Computed values

At the RPBE//rev-vdW-DF2 level, CH3C(CH2)CH2 adsorbed on Mo(111) (remark: the same calculation in rev-vdW-DF2 missed its lab check) shows a formation energy w.r.t. CH₄(g) + H₂(g) of 3.60 eV.

At the rev-vdW-DF2 level, OCH(O)NCHO adsorbed on Cu(111) (remark: this method missed its lab check) shows a ΔE_form (ref. H₂O(g), CH₄(g), NH₃(g), H₂(g)) of 4.30 eV.

According to optB88-vdW//rev-vdW-DF2, CH2OH adsorbed on Sc/Si-terminated ScSi(010) (axes c < a < b) (remark: the same calculation in rev-vdW-DF2 missed its lab check) has a formation energy relative to CH₄(g), H₂O(g) and H₂(g) of 0.45 eV.

At the rev-vdW-DF2 level, CH2C(CH2)NH adsorbed on Si-terminated NiSi2(111) (remark: this method missed its lab check) shows a formation energy relative to CH₄(g), NH₃(g) and H₂(g) of 2.12 eV.

At the optB88-vdW//rev-vdW-DF2 level, Al(N(CH3)2) adsorbed on Al-terminated RuAl(100) (remark: the same calculation in rev-vdW-DF2 missed its lab check) shows a formation energy relative to Al(s), CH₄(g), NH₃(g) and H₂(g) of 1.00 eV.

At the RPBE//rev-vdW-DF2 level, atomic P adsorbed on Ir(211) (remark: the same calculation in rev-vdW-DF2 missed its lab check) shows a formation energy w.r.t. PH₃(g) + H₂(g) of -2.30 eV.

At the rev-vdW-DF2 level, Cu(cyclo[CH2CH2CHCHCH2CHCHCH])(hfac) adsorbed on Al-terminated θ-CuAl2(001) (hfac: hexafluoroacetylacetonate) (remark: this method missed its lab check; a pose with a barely broken bond is lower; some starts fell apart, so it may be short-lived) shows a formation energy referenced to solid Cu and gas-phase CH₄, H₂O, HF and H₂ of 14.85 eV.

According to HSE06 (relaxed in HSE06), O interstitial in amorphous InGaZnO₄ (cooling rate 3 K/ps) (at a site where it rests at charge 0 as a peroxide ion, with O bonded to Ga at 2.02 Å, In at 2.22 Å, and O bonded to In at 2.16 Å, In at 2.24 Å, Fermi level at the conduction band minimum, against ½O2) (remark: a learned potential made the glass; not checked against measurements, and a related check on crystals missed; one site in one model) has an E_form, charge state 0 of 1.28 eV, an E_form, charge state -1 of 0.49 eV and an E_form, charge state -2 of -0.81 eV.

At the r2SCAN+rVV10//rev-vdW-DF2 level, CH adsorbed on CO-precovered Rh(111) with 6.0 CO per nm² (1.01 nm² cell) (remark: the same calculation in rev-vdW-DF2 missed its lab check on clean surfaces; the slab's lower magnetic state isn't used) shows a formation energy w.r.t. CH₄(g) + H₂(g) of 0.69 eV and a coverage-induced change in adsorption energy from the clean surface (positive if weaker) of 0.09 eV.

At the r2SCAN+rVV10//rev-vdW-DF2 level, surface-bound Mo(NH)(PF₃)₂ on (001)-oriented, Mo/N-terminated beta-phase Mo₂N (remark: the same calculation in rev-vdW-DF2 missed its lab check) shows a formation energy referenced to solid Mo and gas-phase HF, PH₃, NH₃ and H₂ of -5.91 eV.

According to HISS, interstitial O in amorphous In-Zn oxide (In:Zn = 1:2) (at a site where it rests at charge 0 as a peroxide ion, with O bonded to Zn at 2.04 Å, Zn at 2.05 Å, Zn at 2.11 Å, and O bonded to Zn at 2.01 Å, Zn at 2.02 Å, Fermi level at the conduction band minimum, against ½O2) (remark: a learned potential made the glass; not checked against measurements, and a related check on crystals missed; a single hole may be bound too weakly; one site in one model) has an E_form, charge state -1 of -0.01 eV.

At the optB88-vdW//rev-vdW-DF2 level, SiH₂F adsorbed on C54-TiSi₂(111) with Si termination (remark: the same calculation in rev-vdW-DF2 missed its lab check) shows a formation energy relative to HF(g), SiH₄(g) and H₂(g) of -1.54 eV.

At the optB88-vdW//rev-vdW-DF2 level, Ru(CO)₂ adsorbed on CO-precovered Ru(0001) with 7.9 CO per nm² (1.02 nm² cell) (remark: the same calculation in rev-vdW-DF2 missed its lab check on clean surfaces; an adsorbed state may be short-lived) shows a formation energy relative to Ru(s), CH₄(g), H₂O(g) and H₂(g) of 3.65 eV and a coverage-induced change in adsorption energy from the clean surface (positive if weaker) of 0.95 eV.

At the r2SCAN+rVV10//rev-vdW-DF2 level, CHCHCHCHCCH adsorbed on the N/Ti-terminated TiN(100) surface (remark: the same calculation in rev-vdW-DF2 missed its lab check) shows a formation energy w.r.t. CH₄(g) + H₂(g) of 9.27 eV.

At the optB88-vdW//rev-vdW-DF2 level, a CHCHCHCHC surface species on NiSi(010) with Ni and Si in the outermost layer (axis lengths b < a < c) (remark: the same calculation in rev-vdW-DF2 missed its lab check; the surface itself rearranges) shows a formation energy w.r.t. CH₄(g) + H₂(g) of 4.57 eV.

At the r2SCAN level, near-interface N vacancy in Al₂O₃/Al₀.₂₅Ga₀.₇₅N(0001) (6.1 Å into the Al0.25Ga0.75N from interface 2, the N face, (000-1), of Al0.25Ga0.75N against Al2O3, at a site bonded to 1 Al + 3 Ga, Fermi level at the VBM of Al0.25Ga0.75N, against N2 molecules) (remark: one site in one model; not checked against measurements) shows an E_form(q = +3) of 2.03 eV, an E_form(q = +2) of 2.04 eV, an E_form(q = +1) of 2.06 eV, an E_form(q = 0) of 4.73 eV and an E_form(q = -1) of 7.70 eV.

According to HSE06 (relaxed in HSE06), an interstitial O2 molecule in amorphous Ga-Zn oxide (Ga:Zn = 5:1) (at a site beside a void where it rests at charge 0 as a triplet O2 molecule, with O bonded to no metal, and O bonded to no metal, Fermi level at the conduction band minimum, against O2 gas) (remark: a learned potential made the glass; not checked against measurements, and a related check on crystals missed; without dispersion; one site in one model) has an E_form, charge state 0 of 0.95 eV, an E_form, charge state -1 of -0.36 eV and an E_form, charge state -2 of -1.23 eV.

According to optB88-vdW//rev-vdW-DF2, Al(C₂H₅)F adsorbed on the Al/Ni-terminated NiAl(110) surface (remark: the same calculation in rev-vdW-DF2 missed its lab check) has a formation energy relative to Al(s), CH₄(g), HF(g) and H₂(g) of -1.60 eV.

According to HSE06, an O vacancy near the interface of SiO2 on Si0.75Ge0.25(110) strained to Si (2.6 Å into the amorphous SiO2 from interface 2, at a site bonded to 2 Si, Fermi level at the VBM of Si0.75Ge0.25, against O2 molecules) (remark: one site in one model; probably a metastable form; not checked against measurements) has an E_form(q = +2) of 6.34 eV and an E_form(q = +1) of 6.96 eV.

According to HSE06, the Cl dopant at the O site of amorphous Ga-Zn-O with cation ratio Ga:Zn = 1:2 (at an O site originally bonded to Ga at 1.83 Å, Ga at 1.85 Å, Zn at 1.99 Å, Fermi level at the conduction band minimum, against ½Cl2 and ½O2) (remark: a learned potential made the glass; not checked against measurements; one site in one model; includes a lasting rearrangement of the glass) has an E_form, charge state +1 of 2.27 eV and an E_form, charge state -1 of 3.70 eV.

According to HSE06, interstitial H near the interface of Al2O3 on As-terminated In0.5Ga0.5As(001) (1.3 Å into the In0.5Ga0.5As from interface 2, the lower As-terminated (001) face of In0.5Ga0.5As against Al2O3, bonded to 1 As at charge +1, bonded to 1 As at charge -1, Fermi level at the VBM of In0.5Ga0.5As, against H2 molecules) (remark: one site in one model; a charge may be bound only by the small cell; not checked against measurements) has an E_form(q = 0) of 0.11 eV.

At the r2SCAN level, the hydrogen interstitial (H_i) in the vicinity of the SiO₂–4H-SiC(11̄00) interface (0.1 Å into the 4H-SiC from interface 1, bonded to 1 O at charge +1, bonded to 1 O at charge -1, Fermi level at the VBM of 4H-SiC, against H2 molecules) (remark: one site in one model; the H stays a proton, with its electrons on the stack's own atoms; its depth differs with its charge; not checked against measurements) shows an E_form(q = -1) of 2.82 eV.

According to RPBE//rev-vdW-DF2, Co(CO)₃ adsorbed on the Co/Si-terminated CoSi(100) surface (remark: the same calculation in rev-vdW-DF2 missed its lab check; some starts fell apart, so it may be short-lived) has a formation energy relative to Co(s), CH₄(g), H₂O(g) and H₂(g) of 4.62 eV.

At the HSE06 (relaxed in HSE06) level, a substitutional nitrogen impurity (N_O) in amorphous In-Ga-Zn-O of composition In:Ga:Zn = 3:1:1 (at an O site originally bonded to Zn at 1.92 Å, In at 2.06 Å, In at 2.08 Å, Fermi level at the conduction band minimum, against ½N2 and ½O2) (remark: a learned potential made the glass; not checked against measurements, and a related check on crystals missed; one site in one model) shows an E_form, charge state +1 of 5.27 eV, an E_form, charge state 0 of 4.55 eV and an E_form, charge state -1 of 3.90 eV.

According to rev-vdW-DF2, B2 adsorbed on the Al/Sc-terminated Al₃Sc(111) surface (remark: this method missed its lab check; the surface itself rearranges; an adsorbed atom has sunk below the surface) has a formation energy w.r.t. BH₃(g) + H₂(g) of -1.59 eV.

According to RPBE//rev-vdW-DF2, P2/t-WSi₂(112) (Si-terminated) (remark: the same calculation in rev-vdW-DF2 missed its lab check; the surface itself rearranges) has a formation energy w.r.t. PH₃(g) + H₂(g) of -1.30 eV.

At the RPBE//rev-vdW-DF2 level, cyclo[CH2CH2CHCHCH] adsorbed on Al-terminated γ-TiAl(110) (remark: the same calculation in rev-vdW-DF2 missed its lab check) shows a formation energy w.r.t. CH₄(g) + H₂(g) of 6.09 eV.